DFT results

ZnS (P42/mnm), neutral H interstitial, 32-atom cell | revPBE | total spin magnetic moment of the cell: 1 Bohr magnetons | largest atomic spin magnetic moment: 0.381 Bohr magnetons
HfSnS4 (C2/m), sheet, 1 layer | PBE+D3(BJ) | electron affinity (EA): 6.20 eV
InAl5 (C2/m), (010) surface, 4.5 Å film | MACE-MPA-0 (machine-learned potential) | surface energy: 0.88 J m⁻²
CoO₈I₂ (R3̄), atomically thin sheet, 2 layers | rev-vdW-DF2 | magnetization M: 0.05 μ_B/atom
lithium aluminium hydride (P4̄3m), (110) surface, 14.2 Å film | LDA | ionization potential (IP): 6.85 eV
Fe2Ni3 (Immm), (001) surface, 6.3 Å film | PBE | magnetization M: 1.56 μ_B/atom
HfTi₂ (C2/m), (110) surface, 8.6 Å film | LDA | workfunction: 3.67 eV
SnBiSbTe₄ (R3m), atomically thin sheet, 2 layers | rev-vdW-DF2 | avg. NN distance rNN: 3.098 Å | thickness d from the bottommost to the topmost atom: 25.15 Å | average layer-to-layer distance: 13.95 Å
Mo2CSi (P-6m2) | SevenNet-0 (machine-learned potential) | V/N: 12.9 Å³/atom
rhombohedral bismuth, (0001) surface, 11.6 Å film | PBEsol | electronic DOS in a window of about ±0.2 eV centered on the Fermi energy: 0.180 states/eV per atom
PdNiGe (Pmn2₁), (100) surface, 3.9 Å film | PBEsol | surface energy: 1.65 J m⁻²
WMoS₂Te₂ (P6̄m2), neutral Te_S, 24-atom cell | rev-vdW-DF2 | average outward relaxation of the first-neighbor shell around the defect: 0.082 Å | maximum host-atom displacement: 0.086 Å
Ge₂BiSbTe₅ (Cm), (010) surface, 12.3 Å film | HSE06@PBE (remark: doubtful: differences from other cells or methods may come from unequal k-meshes, smearings or other settings) | theoretical Eg: 1.20 eV
VTaC2 (P4/mmm), (110) surface, 6.5 Å film | PBEsol | workfunction: 3.89 eV
ordered Ge₀.₂₅Si₀.₇₅ (Pm), neutral Vac_Si (site 1 of 9), 24-atom cell, Si-rich | PET-OMAD-S (machine-learned potential) | ΔEf: 3.01 eV
MnZn (Pm3̄m) | r2SCAN | electronic DOS in a window of about ±0.4 eV centered on the Fermi energy: 0.538 states/eV per atom | spin polarization near the Fermi level: -39.26 % | largest atomic spin magnetic moment: 3.592 Bohr magnetons; vs observed: Mn0.50Zn0.50 (alloy, β1, CsCl type, Pm-3m): ordered moment 3.4 μB (for Mn, canted, total Mn moment, neutron diffraction)
ordered W₀.₂₅Mo₀.₇₅ (Cmme) | PBE | V/N: 15.9 Å³/atom
zirconium germanate (F222), N_O (3-fold site), under +1.5% of biaxial strain in the (110) plane (on the ordered crystal's own axes), 1 in 20 | LDA | lattice constant a: 5.274 Å | b-axis length: 5.437 Å | lattice constant c: 10.35 Å | average distance from the dopant site to its 3 nearest neighbors: 1.997 Å | volumetric strain based on volume per atom: 0.599 %
beta-SrSi2 (I41/amd), (110) surface, 7.8 Å film | PBEsol | surface energy: 0.82 J m⁻²
La₄ZrSi₂O₁₂ (R3̄) | PBEsol | reciprocal of the direction-averaged inverse hole effective mass: 1.484 m₀
hexagonal vanadium diboride, P_B, 1 in 16 | LDA | electronic DOS in a window of about ±0.4 eV centered on the Fermi energy: 0.437 states/eV per atom
Au₈PbGe₃ (P4̄m2) | r2SCAN | V/N: 20.5 Å³/atom
Ga₃AlN₃P (Cm), (010) surface, 6.7 Å film | HSE06 | theoretical Eg: 2.67 eV
In₃Al₂GaZn₃O₁₂ (Cm) | PBE | calculated density: 5.737 g/cm3 | avg. NN distance rNN: 1.975 Å | lattice constant a: 5.745 Å | b-axis length: 9.951 Å | lattice constant c: 8.879 Å | β angle of the conventional unit cell: 102.5 °
ordered PbS₀.₅Se₀.₅ (P3m1), (112̄0) surface, 6.3 Å film | LDA | electron affinity (EA): 4.44 eV
TaWS₂Se₂ (P3m1), Sb_Ta, 1 in 4 | PBE+D3(BJ) | electronic DOS in a window of about ±0.4 eV centered on the Fermi energy: 0.239 states/eV per atom
α-tin, (110) surface, 9.2 Å film, hydrogen-capped | PBEsol | ionization potential (IP): 4.51 eV
Hf₄BNO₂ (P2/m) | MACE-MPA-0 (machine-learned potential) | ΔE_mix vs. R3̄m Hf₂BO and R3̄m Hf₂NO: -41.66 meV/atom
CoAgSi₄ (R3̄m) | PBE (remark: doubtful: it includes the strain energy of another functional's geometry) | E_f: 0.07 eV atom⁻¹
Sb₂Se₂S, atomically thin sheet | PBEsol (remark: doubtful: the cell and its end members may not have kept one structure) | E_mix (reference: Sb₂S₃ and Sb₂Se₃ sheets of the same type): 0.393 meV/atom
tetragonal Ba122 | PBE (remark: doubtful: it includes the strain energy of another functional's geometry) | E_f: -0.52 eV atom⁻¹
Ni₃Ag₃Al₂ (Pmm2), Cd_Al (site 1 of 2), 25% Cd | r2SCAN | electronic DOS in a window of about ±0.4 eV centered on the Fermi energy: 0.553 states/eV per atom